Calculations on the reaction Ru(EtCp)2 → C14H17Ru* + H* (by C-H scission, and then H2O leaves to the gas; Ru(EtCp)2 = bis(ethylcyclopentadienyl)ruthenium) at a full inhibitor layer of pyridine (bound by pyridine → pyridine*; 1.9 per nm²) on disordered RuO<sub>2</sub> on Ru(0001) with an OH density of 3.8 nm⁻² (ruthenium native-oxide model) (lateral cell area 1.57 nm², under 10 Pa of gas) with transition-state theory on rev-vdW-DF2//r²SCAN+rVV10 (remark: not checked against measurements; its electronic state is in doubt; one patch of a glass that a learned potential made; the reference layer relaxed to a lower form; with estimated vibrations) yield a common logarithm of the net per-site reaction rate in s⁻¹ at 150 °C, competition from other reactions ignored of -5.5, a common logarithm of the net per-site reaction rate in s⁻¹ at 250 °C, competition from other reactions ignored of -4.7 and a common logarithm of the net per-site reaction rate in s⁻¹ at 350 °C, competition from other reactions ignored of -4.1.

Calculations on the reaction SiMe2(NMe2)2 → C6H17N2Si* + H* (by C-H scission, with the H going to the surface's N; SiMe2(NMe2)2 = bis(dimethylamino)dimethylsilane) on distorted bare cubic TaN(100) surface (lateral cell area 1.54 nm², under 10 Pa of gas) with transition-state theory on rev-vdW-DF2//r²SCAN+rVV10 (remark: this method missed its lab check on sticking probabilities; a structure isn't fully relaxed; its electronic state is in doubt; the ideal slab's distortion is peculiar to this cell; the product can fall back, so it assumes a further step that takes 1 s; with estimated vibrations) yield a common logarithm of the net per-site reaction rate in s⁻¹ at 150 °C, competition from other reactions ignored of -2.6, a common logarithm of the net per-site reaction rate in s⁻¹ at 250 °C, competition from other reactions ignored of -1.9, a common logarithm of the net per-site reaction rate in s⁻¹ at 350 °C, competition from other reactions ignored of -3.4 and a common logarithm of the net per-site reaction rate in s⁻¹ at 450 °C, competition from other reactions ignored of -5.2.

Calculations on the reaction RuO4 → RuO4* (between the inhibitors) at a full inhibitor layer of butyltrihydroxysilane (bound by Si(nBu)(OH)3 → SiC4H11O3* + ½ H2; 5.4 per nm²), less one molecule per cell, on clean (111) facet of Cu (lateral cell area 1.48 nm², under 10 Pa of gas) with transition-state theory on r²SCAN+rVV10 (remark: not checked against measurements; from a constrained structure, not a true saddle; the inhibitors move aside, over an unknown barrier; the reference layer relaxed to a lower form; the top may be a constrained point on the way into the layer; with estimated vibrations) yield a common logarithm of the net per-site reaction rate in s⁻¹ at 150 °C, competition from other reactions ignored of 4.3, a common logarithm of the net per-site reaction rate in s⁻¹ at 250 °C, competition from other reactions ignored of 4.2 and a common logarithm of the net per-site reaction rate in s⁻¹ at 350 °C, competition from other reactions ignored of 4.2.

With transition-state theory on HSE06-D3(BJ)//r²SCAN+rVV10, we obtain for the reaction [C6H5N]H* + LaCp3 → [C6H5N]La(C5H5)2* + CpH (LaCp3 = tris(cyclopentadienyl)lanthanum) at a full inhibitor layer of aniline (bound by aniline + OH* → C6H6N* + H2O; 4.2 per nm²), less one molecule per cell, on amorphous HfO<sub>2</sub> film surface with an areal OH density of 6.7/nm² (lateral cell area 1.19 nm², under 10 Pa of gas) (remark: not checked against measurements; one patch of a glass that a learned potential made; with estimated vibrations) a common logarithm of the net per-site reaction rate in s⁻¹ at 150 °C, competition from other reactions ignored of -13.8, a common logarithm of the net per-site reaction rate in s⁻¹ at 250 °C, competition from other reactions ignored of -11.7 and a common logarithm of the net per-site reaction rate in s⁻¹ at 350 °C, competition from other reactions ignored of -10.3.

With transition-state theory on r²SCAN+rVV10, we obtain for the reaction C6H6N* + H2 → aniline + H* at a full inhibitor layer of aniline (bound by aniline → C6H6N* + H*; 1.4 per nm²) on dried amorphous SiO2, with strained, exposed Si and 1.4 free OH per nm² (1.45 nm² cell, gas at 10 Pa) (remark: this method missed its lab check on layers' densities and losses; a higher saddle may lie on the way; a lower path may exist; one patch of a glass that a learned potential made; the slab has a lower form) a common logarithm of the net per-site reaction rate in s⁻¹ at 150 °C, competition from other reactions ignored of -24.8, a common logarithm of the net per-site reaction rate in s⁻¹ at 250 °C, competition from other reactions ignored of -19.5, a common logarithm of the net per-site reaction rate in s⁻¹ at 350 °C, competition from other reactions ignored of -16.0 and a common logarithm of the net per-site reaction rate in s⁻¹ at 450 °C, competition from other reactions ignored of -13.4.

With transition-state theory on HSE06-D3(BJ)//r²SCAN+rVV10, we obtain for the reaction Ge-H* + MoCl5 → Ge-MoCl4* + HCl at a full inhibitor layer of (dimethylamino)trimethylsilane (bound by SiMe3(NMe2) + H* → SiC3H9* + C2H7N; 3.3 per nm²), less one molecule per cell, on Si<sub>0.5</sub>Ge<sub>0.5</sub>(100) surface with each dimer's Si bearing OH and its Ge bearing H, on alternate sides of the dimer row (lateral cell area 1.22 nm², under 10 Pa of gas) (remark: not checked against measurements; an electron may have moved between the precursor and the surface; from a constrained structure, not a true saddle; its electronic state is in doubt; one random arrangement of the alloy; with estimated vibrations) a common logarithm of the net per-site reaction rate in s⁻¹ at 250 °C, competition from other reactions ignored of -5.1, a common logarithm of the net per-site reaction rate in s⁻¹ at 400 °C, competition from other reactions ignored of -4.0 and a common logarithm of the net per-site reaction rate in s⁻¹ at 550 °C, competition from other reactions ignored of -3.2.

Calculations on the reaction Ta(NtBu)(NMe2)3 → C10H26N4Ta* + H* (by C-H scission; Ta(NtBu)(NMe2)3 = (tert-butylimido)tris(dimethylamido)tantalum) at a full inhibitor layer of (dimethylamino)trimethylsilane (bound by SiMe3(NMe2) → SiC5H14N* + ½ H2; 2.0 per nm²) on bare Mo(110) (1.54 nm² cell, gas at 10 Pa) with transition-state theory on r²SCAN+rVV10 (remark: not checked against measurements; a product has no bond to the surface, and might desorb; assumes that the H is carried off; with estimated vibrations) yield a common logarithm of the net per-site reaction rate in s⁻¹ at 150 °C, competition from other reactions ignored of -11.9, a common logarithm of the net per-site reaction rate in s⁻¹ at 250 °C, competition from other reactions ignored of -10.9 and a common logarithm of the net per-site reaction rate in s⁻¹ at 350 °C, competition from other reactions ignored of -10.1.

Calculations on the reaction Si-H* + MoCl5 → Si-Cl* + MoHCl4 on Si(100)-(2×1), with one NH2 and one H on each dimer, and every NH2 on the same side of the row (1.18 nm² cell, gas at 10 Pa) with transition-state theory on r²SCAN+rVV10 (remark: this method missed its lab check on sticking probabilities; includes a rearrangement of the surface; the adsorbed molecule has a nearly broken bond; with estimated vibrations) yield a common logarithm of the net per-site reaction rate in s⁻¹ at 150 °C, competition from other reactions ignored of -6.5, a common logarithm of the net per-site reaction rate in s⁻¹ at 250 °C, competition from other reactions ignored of -3.0, a common logarithm of the net per-site reaction rate in s⁻¹ at 350 °C, competition from other reactions ignored of -0.7 and a common logarithm of the net per-site reaction rate in s⁻¹ at 450 °C, competition from other reactions ignored of 1.0.

With transition-state theory on r²SCAN+rVV10, we obtain for the reaction C4H11O3Si* + H2O → Si(nBu)(OH)3 + OH* at a full inhibitor layer of butyltrihydroxysilane (bound by Si(nBu)(OH)3 → SiC4H11O3* + ½ H2; 5.1 per nm²) on bare Ru(0001) (1.57 nm² cell, gas at 10 Pa) (remark: this method missed its lab check on layers' densities and losses; a lower path may exist; an upper limit) a common logarithm of the net per-site reaction rate in s⁻¹ at 150 °C, competition from other reactions ignored of -5.9, a common logarithm of the net per-site reaction rate in s⁻¹ at 250 °C, competition from other reactions ignored of -3.9, a common logarithm of the net per-site reaction rate in s⁻¹ at 350 °C, competition from other reactions ignored of -3.2 and a common logarithm of the net per-site reaction rate in s⁻¹ at 450 °C, competition from other reactions ignored of -2.6.

With transition-state theory on optB88-vdW//r²SCAN+rVV10, we obtain for the reaction Ru(tmm)(CO)3 → Ru(tmm)(CO)2* + CO* (Ru(tmm)(CO)3 = tricarbonyl(trimethylenemethane)ruthenium) at a full inhibitor layer of isopropanol (bound by iPrOH → C3H7O* + ½ H2; 5.0 per nm²) on TiN(100) (clean surface) (lateral cell area 1.78 nm², under 10 Pa of gas) (remark: not checked against measurements; the product can fall back, so it assumes a further step that takes 1 s; with estimated vibrations) a common logarithm of the net per-site reaction rate in s⁻¹ at 150 °C, competition from other reactions ignored of -22.7, a common logarithm of the net per-site reaction rate in s⁻¹ at 250 °C, competition from other reactions ignored of -19.2 and a common logarithm of the net per-site reaction rate in s⁻¹ at 350 °C, competition from other reactions ignored of -18.1.

Calculations on the reaction [C8H17S]* + HfCl4 → Cl* + [C8H17S]HfCl3 at a full inhibitor layer of 1-octanethiol (bound by OctSH → C8H17S* + ½ H2; 6.1 per nm²) on clean (110) facet of W (lateral cell area 1.48 nm², under 10 Pa of gas) with transition-state theory on r²SCAN+rVV10 (remark: not checked against measurements; from a constrained structure, not a true saddle; the final products' energy is unknown; the top may be a constrained point on the way into the layer; with estimated vibrations) yield a common logarithm of the net per-site reaction rate in s⁻¹ at 150 °C, competition from other reactions ignored of -58.9, a common logarithm of the net per-site reaction rate in s⁻¹ at 250 °C, competition from other reactions ignored of -47.8 and a common logarithm of the net per-site reaction rate in s⁻¹ at 350 °C, competition from other reactions ignored of -40.3.

Calculations on the reaction MoH2(C5H5)* + H2 → MoH3* + CpH on amorphous Al2O3 with 7.2 OH per nm², carrying the product of O-H* + MoCp2H2 → O-MoH2(C5H5)* + CpH (lateral cell area 1.11 nm², under 10 Pa of gas) with transition-state theory on optB88-vdW//r²SCAN+rVV10 (remark: not checked against measurements; a lower path may exist; a spin crossing wasn't calculated; one patch of a glass that a learned potential made; the product can fall back, so it assumes a further step that takes 1 s; the slab has a lower form) yield a common logarithm of the net per-site reaction rate in s⁻¹ at 150 °C, competition from other reactions ignored of -18.3, a common logarithm of the net per-site reaction rate in s⁻¹ at 250 °C, competition from other reactions ignored of -16.8, a common logarithm of the net per-site reaction rate in s⁻¹ at 350 °C, competition from other reactions ignored of -15.8 and a common logarithm of the net per-site reaction rate in s⁻¹ at 450 °C, competition from other reactions ignored of -13.9.

Calculations on the reaction [C6H5O]* + Hf(NMe2)4 → NMe2* + [C6H5O]Hf(NMe2)3 (Hf(NMe2)4 = tetrakis(dimethylamido)hafnium) at a full inhibitor layer of phenol (bound by phenol → C6H5O* + H*; 1.7 per nm²), less one molecule per cell, on a-Si<sub>3</sub>N<sub>4</sub> with an areal density of 4.3 per nm² for NH<sub>2</sub> and 4.3 per nm² for NH (lateral cell area 1.16 nm², under 10 Pa of gas) with transition-state theory on r²SCAN+rVV10 (remark: not checked against measurements; from a constrained structure, not a true saddle; its edge-sharing tetrahedra may be unusually reactive; one patch of a glass that a learned potential made; the slab has a lower form; with estimated vibrations) yield a common logarithm of the net per-site reaction rate in s⁻¹ at 150 °C, competition from other reactions ignored of -8.2, a common logarithm of the net per-site reaction rate in s⁻¹ at 250 °C, competition from other reactions ignored of -7.8 and a common logarithm of the net per-site reaction rate in s⁻¹ at 350 °C, competition from other reactions ignored of -7.5.

Calculations on the reaction O-H* + Ru(EtCp)(NC4H4) → O-Ru(NC4H4)* + EtCpH (Ru(EtCp)(NC4H4) = (ethylcyclopentadienyl)(pyrrolyl)ruthenium) on amorphous WO<sub>3</sub> with 4.1 × 10¹⁴ OH/cm² (model of W native oxide) (lateral cell area 1.46 nm², under 10 Pa of gas) with transition-state theory on r²SCAN+rVV10 (remark: this method missed its lab check on sticking probabilities; a lower path may exist; one patch of a glass that a learned potential made) yield a common logarithm of the net per-site reaction rate in s⁻¹ at 150 °C, competition from other reactions ignored of -11.1, a common logarithm of the net per-site reaction rate in s⁻¹ at 250 °C, competition from other reactions ignored of -6.5, a common logarithm of the net per-site reaction rate in s⁻¹ at 350 °C, competition from other reactions ignored of -4.8 and a common logarithm of the net per-site reaction rate in s⁻¹ at 450 °C, competition from other reactions ignored of -3.6.

Calculations on the reaction MoO2Cl2 → MoO2Cl* + Cl* at a full inhibitor layer of butylphosphonic acid (bound by BuPO3H2 → PC4H10O3* + H*; 2.8 per nm²), less one molecule per cell, on native cobalt oxide, modelled as wurtzite CoO(0001) with 5.7 bridging OH/nm² (lateral cell area 1.40 nm², under 10 Pa of gas) with transition-state theory on r²SCAN+rVV10 (remark: not checked against measurements; the inhibitors move aside, over an unknown barrier; the product can fall back, so it assumes a further step that takes 1 s; with estimated vibrations) yield a common logarithm of the net per-site reaction rate in s⁻¹ at 250 °C, competition from other reactions ignored of 1.8, a common logarithm of the net per-site reaction rate in s⁻¹ at 400 °C, competition from other reactions ignored of 1.6 and a common logarithm of the net per-site reaction rate in s⁻¹ at 550 °C, competition from other reactions ignored of 0.7.

Calculations on the reaction HfCp(OMe)3 → Hf(C5H5)(OMe)2* + OMe* (HfCp(OMe)3 = (cyclopentadienyl)trimethoxohafnium) on clean (001) surface of C54-TiSi<sub>2</sub> (lateral cell area 1.57 nm², under 10 Pa of gas) with transition-state theory on optB88-vdW//r²SCAN+rVV10 (remark: r2SCAN+rVV10 missed its lab check on sticking probabilities; other bonds change too; the product can fall back, so it assumes a further step that takes 1 s; the slab has a lower form) yield a common logarithm of the net per-site reaction rate in s⁻¹ at 150 °C, competition from other reactions ignored of 0.3, a common logarithm of the net per-site reaction rate in s⁻¹ at 250 °C, competition from other reactions ignored of 0.4, a common logarithm of the net per-site reaction rate in s⁻¹ at 350 °C, competition from other reactions ignored of 0.4 and a common logarithm of the net per-site reaction rate in s⁻¹ at 450 °C, competition from other reactions ignored of 0.5.